{"formula": "CuZn₂AlTe₄", "sg": "Pmn2₁", "xc": "DFT (r2SCAN)", "ρ [g cm⁻³]": 5.43, "energy relative to the most stable decomposition products [meV atom⁻¹]": 6, "E_coh per atom [eV per atom]": 2.93}
{"formula": "Ba₂BeP₂", "sg": "Ibam", "xc": "r2SCAN+rVV10", "ρ [g cm⁻³]": 4.34, "energy relative to the most stable decomposition products [meV atom⁻¹]": -10, "E_coh per atom [eV per atom]": 4.17}
{"formula": "Hg₂GaF₅", "sg": "Immm", "xc": "DFT-PBE", "ρ [g cm⁻³]": 7.30, "energy relative to the most stable decomposition products [meV atom⁻¹]": 0, "E_coh per atom [eV per atom]": 2.99}
{"formula": "GdHO", "sg": "R3̄m", "xc": "DFT (r2SCAN)", "ρ [g cm⁻³]": 7.26, "energy relative to the most stable decomposition products [meV atom⁻¹]": 12, "E_coh per atom [eV per atom]": 5.46}
{"formula": "LaB2N3", "sg": "Cmc21", "xc": "DFT (r2SCAN)", "ρ [g cm⁻³]": 4.53, "energy relative to the most stable decomposition products [meV atom⁻¹]": 71, "E_coh per atom [eV per atom]": 6.54}
{"formula": "B2 ScCu", "sg": "Pm-3m", "xc": "r2SCAN+rVV10", "ρ [g cm⁻³]": 5.37, "energy relative to the most stable decomposition products [meV atom⁻¹]": -44, "E_coh per atom [eV per atom]": 4.44, "electronic DOS g(EF) [per eV per atom]": 0.61}
{"formula": "Li5CSe2", "sg": "I4/m", "xc": "DFT (r2SCAN)", "ρ [g cm⁻³]": 2.57, "energy relative to the most stable decomposition products [meV atom⁻¹]": 29, "E_coh per atom [eV per atom]": 3.64}
{"formula": "RbGaS₂", "sg": "C2/c", "xc": "DFT-PBE", "ρ [g cm⁻³]": 2.97, "energy relative to the most stable decomposition products [meV atom⁻¹]": 24, "E_coh per atom [eV per atom]": 3.42}
{"formula": "Rb₂GdCl₅", "sg": "Cmcm", "xc": "r2SCAN+rVV10", "ρ [g cm⁻³]": 3.40, "energy relative to the most stable decomposition products [meV atom⁻¹]": 36, "E_coh per atom [eV per atom]": 4.09}
{"formula": "Mn₅Co₄B₃", "sg": "Amm2", "xc": "DFT (r2SCAN)", "ρ [g cm⁻³]": 7.30, "E_coh per atom [eV per atom]": 4.74, "electronic DOS g(EF) [per eV per atom]": 0.33}
{"formula": "Sc₂Ni₃Be₁₄", "sg": "R3̄m", "xc": "DFT-PBE", "ρ [g cm⁻³]": 3.43, "energy relative to the most stable decomposition products [meV atom⁻¹]": -4, "E_coh per atom [eV per atom]": 4.21, "electronic DOS g(EF) [per eV per atom]": 0.33}
{"formula": "ScNbN₂", "sg": "R3m", "xc": "DFT (r2SCAN)", "ρ [g cm⁻³]": 6.28, "energy relative to the most stable decomposition products [meV atom⁻¹]": 109, "E_coh per atom [eV per atom]": 6.77}